{"formula": "Fe₅Co₆Si", "sg": "Immm", "xc": "r²SCAN", "shear modulus [GPa]": 120, "Young's modulus of elasticity [GPa]": 300}
{"formula": "Hf₂AlSi", "sg": "Amm2", "xc": "r²SCAN", "shear modulus [GPa]": 80, "Young's modulus of elasticity [GPa]": 202}
{"formula": "O3-NaCoO2", "sg": "R-3m", "case": "no spin", "xc": "r2SCAN+U", "shear modulus [GPa]": 107, "Young's modulus of elasticity [GPa]": 262}
{"formula": "Cr₃Ge", "sg": "Pm3̄n", "xc": "GGA-PBEsol", "shear modulus [GPa]": 145, "Young's modulus of elasticity [GPa]": 365}
{"formula": "Si₂BP", "sg": "I2₁2₁2₁", "xc": "r²SCAN", "shear modulus [GPa]": 102, "Young's modulus of elasticity [GPa]": 240}
{"formula": "YZr5N6", "sg": "C2/m", "xc": "r²SCAN", "shear modulus [GPa]": 155, "Young's modulus of elasticity [GPa]": 385}
{"formula": "pyrite-type zinc diselenide", "sg": "Pa3̄", "xc": "r2SCAN+rVV10", "shear modulus [GPa]": 33, "Young's modulus of elasticity [GPa]": 86}
{"formula": "cerium antimonide", "sg": "Fm3̄m", "xc": "r²SCAN", "shear modulus [GPa]": 33, "Young's modulus of elasticity [GPa]": 82}
{"formula": "BaSr₂AlO₄F", "sg": "I4/mcm", "xc": "r²SCAN", "shear modulus [GPa]": 61, "Young's modulus of elasticity [GPa]": 153}
{"formula": "MgV₄O₁₀", "sg": "P1̄", "xc": "r2SCAN+U", "shear modulus [GPa]": 27, "Young's modulus of elasticity [GPa]": 72}
{"formula": "RbMg₄Sn₃", "sg": "P4/mmm", "xc": "r²SCAN", "shear modulus [GPa]": 25, "Young's modulus of elasticity [GPa]": 62}
{"formula": "Fe6GeB2", "sg": "C2/m", "xc": "r²SCAN", "shear modulus [GPa]": 80, "Young's modulus of elasticity [GPa]": 210}
{"formula": "barium hexafluorostannate", "sg": "R3̄", "xc": "r2SCAN+rVV10", "shear modulus [GPa]": 29, "Young's modulus of elasticity [GPa]": 74}
{"formula": "Sc₅ZrCo₄", "sg": "Cm", "xc": "r²SCAN", "shear modulus [GPa]": 33, "Young's modulus of elasticity [GPa]": 86}